First-principles data

compound, symmetry, theory, remark, result
Ce2ONSe, P3m1, r2SCAN meta-GGA, -, μ_N -0.06 μ_B; μ_Se -0.03 μ_B
Cs2(N3)Br, P4/mbm, r2SCAN+rVV10, -, "conduction-band density-of-states effective mass 0.72 m₀; effective density of states for electrons at room temperature 1.5e+19 cm⁻³; ΔE to next CB 0.16 eV; m_h* 3.8 m₀; m*_DOS,h 5.5 m₀; effective DOS N_v (T = 300 K) 3.2e+20 cm⁻³"
AuIrLa2C, P4/mmm, r2SCAN meta-GGA, -, Im ε_inter at ħω = 0.5 eV 27; Im ε_inter at ħω = 0.75 eV 23; Im ε_inter at ħω = 1 eV 17; Im ε_inter at ħω = 1.25 eV 21; Im ε_inter at ħω = 1.5 eV 20; Im ε_inter at ħω = 2 eV 12
C2H8Cl2CuN4, C2/c, r2SCAN+rVV10, -, shear modulus G 6.9 GPa; Young's modulus 18.0 GPa; negative ratio of transverse to axial strain 0.31; D_calc 1.99 g/cc; inverse volume compressibility 15.8 GPa; elastic anisotropy (universal index) 1.7
TiNb4Mn5, P4/mmm, r2SCAN meta-GGA, -, R(450 nm) 63 %; R(550 nm) 64 %; R(633 nm) 62 %; R(650 nm) 62 %
Mg2PoSe, I-42d, r2SCAN+rVV10, -, "conduction-band density-of-states effective mass 0.16 m₀; effective density of states for electrons at room temperature 1.6e+18 cm⁻³; ΔE to next CB 0.72 eV; m_h* 1.8 m₀; m*_DOS,h 2.3 m₀; effective DOS N_v (T = 300 K) 9e+19 cm⁻³"
Ti4Cu3LaO12, Im-3, r2SCAN+U, -, μ_Cu 0.50 μ_B; μ_O 0.05 μ_B
InCo4La8, C2/m, r2SCAN meta-GGA, -, magnetic moment per atom 0.04 Bohr magnetons per atom
SnAu3La, Cmcm, r2SCAN meta-GGA, -, ⟨V_Bader⟩(La) 21.8 Å³; ⟨V_Bader⟩(Au) 24.9 Å³; ⟨V_Bader⟩(Sn) 20.7 Å³
Er2Fe2Si2C, C2/m, r2SCAN meta-GGA, 4f moments left out, d(log moment)/d(log volume) 4.66; inverse volume compressibility 110 GPa
Y3CSe2, Fddd, r2SCAN meta-GGA, -, atomic volume 21.4 Å³ per atom
Ag6SeF5, C2/m, r2SCAN meta-GGA, -, Im ε_inter at ħω = 3 eV 1.8; Im ε_inter at ħω = 5 eV 3.6
Ir3RuSc4, I4/mmm, r2SCAN meta-GGA, -, mean net atomic charge of Sc from Bader analysis 1.59 e; mean net atomic charge of Ru from Bader analysis -1.21 e; mean net atomic charge of Ir from Bader analysis -1.72 e
Ni3TaTi, C2/m, r2SCAN meta-GGA, -, formation energy from the elements -0.32 eV/atom
ZnCuV2, Pmma, r2SCAN meta-GGA, -, principal EFG component V_zz at the Cu site -3.10 ×10²¹ V/m²; η of the EFG at Cu 0.14; Cu quadrupolar coupling constant C_Q (absolute value) 16.5 MHz; highest ν_NQR(Cu) 8.27 MHz; principal EFG component V_zz at the Zn site 2.68 ×10²¹ V/m²; η of the EFG at Zn 0.88
MgAsSe3, R-3, r2SCAN+rVV10 shifted to the HSE06 gap, -, long-wavelength limit of the optical refractive index n_∞ 2.70; optical permittivity ε_opt 7.29; n at 589 nm 3.02; long-wavelength birefringence 0.437; optical anisotropy Δn (589 nm) 0.530; direct-transition absorption onset at α = 1 × 10⁴ cm⁻¹ 2.59 eV